First-principles data

Task: estimate the r2SCAN-D4//ωB97X-D3(BJ) result for the gas-phase reaction CoCp(CO)2 + Si(NH2)4 → Co(NH2)(CO)2 + Si(NH2)3(cyclo[CHCHCHCHCH]) (second reactant: a molecular model of an amino group; surface modeled: silicon nitride) (remark: not checked against measurements; a ground state's spin is unsure).
Answer: ΔHr(T = 298 K) 255.9 kJ/mol

Task: estimate the ωB97M-V/SMD//B3LYP-D4 result for the aqueous cleavage of the Si-N bond of Si(OPO(OH)2)(OH)2-NHSiH3 (a cluster model of nitride in phosphoric acid) by HF2⁻ (3 further explicit waters, etchant at 1 mol/L, associative path) (remark: this method missed its lab check).
Answer: Gibbs energy change ΔG for forming the prereaction complex from the separated reactants at 25 °C -23.8 kJ/mol, Gibbs free energy difference ΔG at 25 °C of transition state 1 (Si-F formation accompanied by H transfer) with respect to the sum of the isolated reactants -0.7 kJ/mol, relative free energy ΔG of the adduct IM1 at 25 °C (separated reactants taken as zero) -34.3 kJ/mol, ΔG‡ of TS2 (3 H transfers) measured from the separated reactants at 25 °C -2.5 kJ/mol, Gibbs energy ΔG of the 2nd intermediate (addition complex) relative to the infinitely separated reactants at 25 °C -49.1 kJ/mol and ΔG(separated reactants → Si-N cleavage TS3) at 25 °C -34.5 kJ/mol

Task: estimate the transition-state theory on optB88-vdW//r2SCAN+rVV10 result for the reaction N-H* + Hf(MeCp)2Me2 → N-Hf(MeCp)2Me* + CH4 (with that N pulled off the surface in the product's settled form, so that the unit has no bond to the surface; Hf(MeCp)2Me2 = dimethylbis(methylcyclopentadienyl)hafnium) on AlN(0001) with 75% of the surface Al atoms bearing NH2 and 25% bearing NH3 (in-plane cell area 1.00 nm², pressure of the gas 10 Pa) (remark: r2SCAN+rVV10 missed its lab check on sticking probabilities; a product has no bond to the surface, and might desorb; the polar slab has an unscreened field; the saddle covers only part of the step).
Answer: log10 of the back-reaction rate constant in s⁻¹ at 250 °C -4.5

Task: estimate the r2SCAN+rVV10 result for an inhibitor layer of 1-octanethiol (bound by OctSH → C8H17S* + ½ H2) on bare ruthenium(0001) (lateral cell area: 1.57 nm²) (remark: this method missed its lab check on layers' densities and losses).
Answer: differential reaction energy per molecule between coverages of 3.8 and 4.4 nm⁻² -2.86 eV, differential reaction energy per molecule between coverages of 4.4 and 5.1 nm⁻² -2.19 eV, differential reaction energy per molecule between coverages of 5.1 and 5.7 nm⁻² -2.35 eV and differential reaction energy per molecule between coverages of 5.7 and 6.3 nm⁻² 0.11 eV

Task: estimate the r2SCAN+rVV10 result for the reaction MeSO3H → O3SMe* + H* (by O-H scission; MeSO3H = methanesulfonic acid) on a-Al2O3 with a surface OH coverage of 7.2 per nm² (lateral cell area: 1.11 nm²) (remark: not checked against measurements; one patch of a glass that a learned potential made; the slab has a lower form).
Answer: reaction energy before product desorption, relative to the separated reactants -1.65 eV

Task: estimate the RPBE//r2SCAN+rVV10 result for the reaction AlMe2* → AlMe* + Me* (further dissociation; following AlMe3 → AlMe2* + Me*; the grafted Al is bonded to four W of the surface) on bare W(110) (1.13 nm² cell) (remark: not checked against measurements).
Answer: net energy change on reaction, ΔE -0.34 eV and reaction energy for forming the product at the most favourable site found -0.71 eV

Q: What does r2SCAN give for an In atom (neighbours O at 2.03, 2.12, 2.25, 2.26 and 2.59 Å; H at 1.96 Å; nearest metal Ga at 2.95 Å; 1.96 Å from the defect) at an O vacancy holding two H (charge +2; as one H on metal and a hydroxyl; the missing O was bonded to 2 In and 1 Zn; nearest metals In at 2.0 Å, In at 2.1 Å, Zn at 2.3 Å, In at 3.2 Å and Zn at 3.3 Å) in amorphous In-Ga-Zn oxide (In:Ga:Zn = 5:1:3) (remark: such values missed their lab check, which had only other elements; a learned potential made the glass)?
A: The ¹¹⁵In C_Q is -288 MHz and the asymmetry parameter of the nuclear quadrupole interaction is 0.54.

Q: What does LAK on r2SCAN geometries give for an O atom (bonded to 2 Ga and 2 Zn; 3.20 Å from the defect) at an O vacancy holding two H (charge 0; as two H on metals; the missing O was bonded to 1 In, 1 Ga and 2 Zn; nearest metals Ga at 1.8 Å, Zn at 2.0 Å, In at 2.2 Å, Zn at 2.3 Å and In at 3.6 Å) in amorphous InGaZnO4 quenched at 270 K/ps (remark: such values missed their lab check; a learned potential made the glass)?
A: The C_Q(¹⁷O) is 4.46 MHz.

Task: estimate the r2SCAN+rVV10 result for WCl5 adsorbed on fluorinated monoclinic HfO2(-111), with 18.3 F per nm² (coverage 0.76 per nm², intact) (remark: the surface is metastable, as it has a lower form; a bond of the surface opens).
Answer: deformation energy of the surface 1.75 eV, molecular deformation energy on adsorption 1.00 eV, interaction energy of adsorbate and substrate frozen in their adsorbed geometries -3.97 eV, nonlocal correlation contribution to the adsorption energy (dispersion) -0.43 eV, ZPE change on adsorption 0.04 eV and highest adsorbate harmonic frequency 411 cm⁻¹

Q: What does transition-state theory on optB88-vdW//r2SCAN+rVV10 (no better than guessing on published processes) give for the initial uptake of trimethylaluminium after the inhibitor (dimethylamino)trimethylsilane (100 Pa; a full layer wherever it stays) on clean W(110) compared with amorphous SiO2 with an OH density of 4.1 nm⁻² (precursor partial pressure 10 Pa) (remark: r2SCAN+rVV10 missed its lab check on sticking probabilities; first steps on ideal surfaces, not a film's selectivity; one patch of a glass that a learned potential made; the limits are for a further step that takes 1 s or no time; the slab has a lower form; this approach missed its lab check on selectivity; uptake on SiO2 is rough; uptake on W(110) is rough)?
A: The lower bound on log10 of the ratio of uptake rates, W(110) to SiO2, at 150 °C is 12.4, the lower bound on log10 of the ratio of uptake rates, W(110) to SiO2, at 250 °C is 10.8, the upper limit of the log10 uptake-rate ratio W(110)/SiO2 at 150 °C is 14.0 and the upper limit of the log10 uptake-rate ratio W(110)/SiO2 at 250 °C is 12.8.

Q: What does transition-state theory on r2SCAN+rVV10 give for the reaction [CHO2]* + Mo(CO)6 → [CHO2]Mo(CO)5* + CO at a full inhibitor layer of HCOOH (bound by HCOOH + OH* → CHO2* + H2O; 4.1 per nm²) on a-SiO2 with a surface OH coverage of 4.1 per nm² (in-plane cell area 1.45 nm², pressure of the gas 10 Pa) (remark: not checked against measurements; from a constrained structure, not a true saddle; one patch of a glass that a learned potential made; the slab has a lower form; with estimated vibrations)?
A: The log10(r_net / s⁻¹) per site at 150 °C, competing reactions neglected is -10.1, the log10(r_net / s⁻¹) per site at 250 °C, competing reactions neglected is -8.1 and the log10(r_net / s⁻¹) per site at 350 °C, competing reactions neglected is -6.8.

Q: What does r2SCAN+rVV10//rev-vdW-DF2 give for dissociation of H from adsorbed SiH2OC(CH3)(CHC(CH3)(O)), leaving SiHOC(CH3)(CHC(CH3)(O))* with H* also adsorbed, at Ni(111) (remark: the same calculation in rev-vdW-DF2 missed its lab check)?
A: The ETS − EIS, with the adsorbed reactant as initial state is 0.03 eV.

Task: estimate the r2SCAN ΔSCF on HSE06 geometries result for an In atom (bonded to 4 O at 2.12 to 2.36 Å and 1 Si at 2.65 Å; 1.9 Å from the defect's centre; 1.1 Å into the amorphous InGaZnO4 from the interface) at an O vacancy (charge 0; 0.4 Å into the amorphous SiO2 from the interface) in a stack of amorphous InGaZnO4 with an amorphous SiO2 overlayer (model #2) (remark: atoms' shifts narrowly missed their lab check; one small model of the interface; includes a wider rearrangement of the stack).
Answer: XPS binding-energy shift of In 3d from the same atom's defect-free value -0.21 eV

Task: estimate the r2SCAN with HSE06 band edges result for the arsenic interstitial in rutile (titanium dioxide) (remark: a lower state may be missing; a charge may not be stable; the host's gap is unsure).
Answer: transition level ε(+/3+) measured from the VBM 3.16 eV and transition level ε(+/3+) measured down from the CBM 0.21 eV

Task: estimate the rev-vdW-DF2 with HSE06 band edges result for the copper interstitial in Ge4Se3S (space group No. 2) (atomically ordered alloy, each species in equilibrium with its pure elemental phase) (remark: a lower state may be missing; not checked against measurements).
Answer: midgap formation energy 0.78 eV and stable charge state q at midgap EF 1 e

In the lab, Cu3N (Pm-3m) shows a formation enthalpy of 74.4 kJ/mol (D0_9, 298.15 K).
Q: What does RPBE//rev-vdW-DF2 give for cubic copper nitride (remark: not checked against measurements)?
A: The ΔEf is 0.34 eV/atom.